DFT results

Within PBE+D3, Sb<sub>2</sub>SeSI<sub>2</sub> (space group Pmc2<sub>1</sub>) is found to have a hole eff. mass (directional harmonic avg.) of 0.709 m_0 and a ΔE<sub>mix</sub> vs. Pnma SbSeI and Pnma SbSI of 3.790 meV/atom.

Within PBE, La<sub>2</sub>AlGaSe<sub>6</sub> (space group R3) is found to have a hole eff. mass (directional harmonic avg.) of 0.841 m_0 and a ΔE<sub>mix</sub> vs. R3c LaGaSe<sub>3</sub> and R3c LaAlSe<sub>3</sub> of -0.099 meV/atom.

Within PBE, Pb3ZrHfSnO9 (space group Pm) is found to have a hole eff. mass (directional harmonic avg.) of 0.740 m_0.

Within PBE, Cd3Al2SnO8 (space group Cm) (remark: doubtful) is found to have a hole eff. mass (directional harmonic avg.) of 3.870 m_0.

Within PBE+D3(BJ), In<sub>3</sub>AlGa<sub>2</sub>S<sub>3</sub>Se<sub>3</sub> (space group Cm) is found to have a hole eff. mass (directional harmonic avg.) of 0.280 m_0 and a ΔE<sub>mix</sub> vs. P3m1 InGaSSe and P3m1 InAlSSe of -2.350 meV/atom.

Sn<sub>4</sub>S<sub>6</sub>TeSe (space group R3m) was studied in r2SCAN, where its hole eff. mass (directional harmonic avg.) equals 0.933 m_0, its G<sub>H</sub> equals 26.02 GPa, its E<sub>Hill</sub> equals 64.68 GPa, its highest Γ-point phonon frequency of the simulation cell equals 302.9 cm^-1, its Poisson's ratio (Hill) equals 0.243 and its polycrystalline longitudinal elastic wave velocity v<sub>l</sub> equals 4.016 km/s.

Sn<sub>2</sub>GeSiO<sub>8</sub> (space group P-1) was studied in PBEsol, where its hole eff. mass (directional harmonic avg.) equals 1.421 m_0 and its ΔE<sub>mix</sub> vs. C2/m Ge<sub>3</sub>SiO<sub>8</sub> and C2/m Sn<sub>3</sub>SiO<sub>8</sub> equals 12.53 meV/atom.

A 2D sheet of ordered InBr<sub>0.5</sub>I<sub>0.5</sub> (space group Amm2) (2 layers) was studied in LDA, where its hole eff. mass (directional harmonic avg.) equals 0.156 m_0.

SiCO<sub>4</sub> (space group C222<sub>1</sub>) was studied in PBEsol, where its hole eff. mass (directional harmonic avg.) equals 1.918 m_0, its G<sub>H</sub> equals 63.10 GPa and its E<sub>Hill</sub> equals 135.3 GPa.

Sn2SbS2I3 (space group Cmc21) was studied in rev-vdW-DF2, where its hole eff. mass (directional harmonic avg.) equals 0.918 m_0.

ordered Sn<sub>0.5</sub>Si<sub>0.5</sub>O<sub>2</sub> (space group P2<sub>1</sub>) was studied in PBE (remark: doubtful), where its hole eff. mass (directional harmonic avg.) equals 5.488 m_0.

Within PBEsol, GeWO5 (space group Pmma) (remark: doubtful: the gap is so narrow that the bands may be inverted) is found to have a hole eff. mass (directional harmonic avg.) of 2.432 m_0.

ordered HfS<sub>0.5</sub>Se<sub>1.5</sub> (space group Pm) was studied in r²SCAN+D3(BJ), where its hole eff. mass (directional harmonic avg.) equals 0.293 m_0.

NaLiTaNbO<sub>6</sub> (space group R3) was studied in PBEsol (remark: doubtful), where its hole eff. mass (directional harmonic avg.) equals 2.250 m_0.

ordered Al<sub>0.5</sub>Ga<sub>0.5</sub>As (space group Cm) was studied in r²SCAN+D3(BJ), where its hole eff. mass (directional harmonic avg.) equals 0.195 m_0.

Within PBE+D3(BJ), a 2D sheet of antimony(III) selenide (space group Pnma) (1 layer) (remark: doubtful) is found to have a hole eff. mass (directional harmonic avg.) of 0.569 m_0.

ordered Sn<sub>0.5</sub>Ge<sub>0.5</sub>F<sub>2</sub> (space group C222<sub>1</sub>) was studied in PBEsol, where its hole eff. mass (directional harmonic avg.) equals 1.764 m_0 and its ΔE<sub>mix</sub> vs. P41212 SnF<sub>2</sub> and P41212 GeF<sub>2</sub> equals -1.146 meV/atom.

Within PBE, Zn5S4Te (space group I-4m2) is found to have a hole eff. mass (directional harmonic avg.) of 0.471 m_0, a G<sub>H</sub> of 29.85 GPa, an E<sub>Hill</sub> of 77.55 GPa, a stiffness matrix element C11 of 114.5 GPa and a stiffness matrix element C12 of 29.17 GPa.

Within PBEsol, Pb<sub>4</sub>SnSeTe<sub>4</sub> (space group R3m) (remark: doubtful) is found to have a hole eff. mass (directional harmonic avg.) of 0.085 m_0.

Ti4Ni4SiGe3 (space group P-43m) was studied in PBEsol (remark: doubtful), where its hole eff. mass (directional harmonic avg.) equals 0.914 m_0.

Within r²SCAN+D3(BJ), a 2D sheet of HfSSe (space group C2/m) (3 layers) is found to have a hole eff. mass (directional harmonic avg.) of 0.207 m_0.

Cd<sub>2</sub>Bi<sub>2</sub>S<sub>4</sub>IBr (space group Cm) was studied in r2SCAN, where its hole eff. mass (directional harmonic avg.) equals 1.380 m_0 and its ΔE<sub>mix</sub> vs. C2/m CdBiS<sub>2</sub>Br and C2/m CdBiS<sub>2</sub>I equals -0.883 meV/atom.

Within PBE, KLiBi<sub>2</sub>Al<sub>2</sub>Ta<sub>2</sub>O<sub>12</sub> (space group I4mm) (remark: doubtful) is found to have a hole eff. mass (directional harmonic avg.) of 1.518 m_0.

Ba<sub>2</sub>CaPbZr<sub>4</sub>O<sub>12</sub> (space group I4/mmm) was studied in LDA (remark: doubtful), where its hole eff. mass (directional harmonic avg.) equals 1.332 m_0.